R8 Si (space group R-3), +1% uniaxial strain along [0001], other dimensions held; PET-OMAD-S (machine-learned potential); lowest optical phonon frequency at Γ (imaginary shown as negative) 98.40 cm^-1
HfNbC2 (space group P4/mmm); PET-MAD-S 1.6 (machine-learned potential); lowest optical phonon frequency at Γ (imaginary shown as negative) 160.3 cm^-1
InP (space group P63mc), on the lattice of InAs; PBEsol; lowest optical phonon frequency at Γ (imaginary shown as negative) 57.26 cm^-1
C1 Si1 (space group No. 69); PBEsol; lowest optical phonon frequency at Γ (imaginary shown as negative) 223.8 cm^-1
1T-HfSe₂ (space group No. 164), (0001) biaxial strain, ε = -4.5%; optB86b-vdW; lowest optical phonon frequency at Γ (imaginary shown as negative) 111.0 cm^-1
Sc4InN5 (space group I4/mmm); SevenNet-l3i5+D3(BJ) (machine-learned potential); lowest optical phonon frequency at Γ (imaginary shown as negative) 108.3 cm^-1
Al1 In1 Mg1 O4 (space group No. 160); PBE; lowest optical phonon frequency at Γ (imaginary shown as negative) 117.0 cm^-1
Ga1 In3 P4 (space group No. 215); LDA; lowest optical phonon frequency at Γ (imaginary shown as negative) 65.42 cm^-1
Ru1 Si2 (space group No. 225); r2SCAN; lowest optical phonon frequency at Γ (imaginary shown as negative) 263.1 cm^-1
Ge1 Si3 Ti4 (space group No. 10); PET-OMat-S (machine-learned potential); lowest optical phonon frequency at Γ (imaginary shown as negative) 81.16 cm^-1
AlBN2 (space group Pmc21), +3% uniaxial strain along [100]; PBEsol; lowest optical phonon frequency at Γ (imaginary shown as negative) 246.5 cm^-1; orientationally averaged electronic relative permittivity ε_r,∞ 4.847; long-wavelength refractive index n_∞ averaged over polarisation directions 2.202
NaAlMo2O8 (space group P2); PET-MAD-S 1.6 (machine-learned potential); lowest optical phonon frequency at Γ (imaginary shown as negative) 86.73 cm^-1
Ag1 Au1 In1 (space group No. 216); PBEsol; lowest optical phonon frequency at Γ (imaginary shown as negative) 117.2 cm^-1
GeSi7 (space group Pm), +1.2% uniaxial strain along [001]; Tersoff (force field); lowest optical phonon frequency at Γ (imaginary shown as negative) 136.7 cm^-1
Zn2SSe (space group P-4m2); PBE; lowest optical phonon frequency at Γ (imaginary shown as negative) 79.31 cm^-1; orientationally averaged electronic relative permittivity ε_r,∞ 6.612; long-wavelength refractive index n_∞ averaged over polarisation directions 2.571
Al8P3As2Sb3 (space group P3m1); PET-MAD-S 1.6 (machine-learned potential); lowest optical phonon frequency at Γ (imaginary shown as negative) 31.76 cm^-1
Co3Au3O8 (space group R32); PET-OMat-S (machine-learned potential); lowest optical phonon frequency at Γ (imaginary shown as negative) -116.7 cm^-1
Pb3 Si5 (space group No. 156); PET-MAD-S 1.6 (machine-learned potential); lowest optical phonon frequency at Γ (imaginary shown as negative) 23.70 cm^-1
Ga1 In1 Mg1 O4 (space group No. 160); SevenNet-l3i5+D3(BJ) (machine-learned potential); lowest optical phonon frequency at Γ (imaginary shown as negative) 96.01 cm^-1
Zr2GeSiS2 (space group P-4m2), +0.8% biaxial strain in the (001) plane; PBEsol; lowest optical phonon frequency at Γ (imaginary shown as negative) 125.7 cm^-1
Al1 C1 Cr1 Ta1 (space group No. 186); MACE-MPA-0 (machine-learned potential); lowest optical phonon frequency at Γ (imaginary shown as negative) 67.71 cm^-1
O4 Ru1 Ta1 (space group No. 65); PBE (remark: doubtful); lowest optical phonon frequency at Γ (imaginary shown as negative) 43.76 cm^-1
hexagonal ReB₂, ε_[11̄00] = -1%, uniaxial; PET-OMat-S (machine-learned potential); lowest optical phonon frequency at Γ (imaginary shown as negative) 150.3 cm^-1
α-MoSi₂, (110) biaxial strain, ε = +1.5%; PBE; lowest optical phonon frequency at Γ (imaginary shown as negative) 239.9 cm^-1
Cd2SSe (space group P3m1); PBEsol; lowest optical phonon frequency at Γ (imaginary shown as negative) 37.00 cm^-1
Al1 Li1 P2 Pb1 (space group No. 47); PBEsol; lowest optical phonon frequency at Γ (imaginary shown as negative) -25.43 cm^-1
In2 La1 Lu1 O6 (space group No. 155); PBEsol; lowest optical phonon frequency at Γ (imaginary shown as negative) -166.3 cm^-1
tetragonal BaTiO₃ (space group No. 99), (001) biaxial strain, ε = +2%; PBE; lowest optical phonon frequency at Γ (imaginary shown as negative) -241.4 cm^-1
As1 Au1 Ca1 (space group No. 194), (101̄0) biaxial strain, ε = +1%; PBEsol; lowest optical phonon frequency at Γ (imaginary shown as negative) -29.07 cm^-1
Al1 Ga1 N1 P1 (space group No. 156), ε_[112̄0] = -1.2%, uniaxial; PBEsol; lowest optical phonon frequency at Γ (imaginary shown as negative) 107.5 cm^-1
2H-MoTe₂; vdW-DF-cx; lowest optical phonon frequency at Γ (imaginary shown as negative) 30.42 cm^-1
C (space group No. 227), (001) biaxial strain, ε = +1.5%; AIREBO (force field); lowest optical phonon frequency at Γ (imaginary shown as negative) 1545 cm^-1